DFT results

Hf2Ti2N3 (#166); r2SCAN; bulk modulus B_0 230 GPa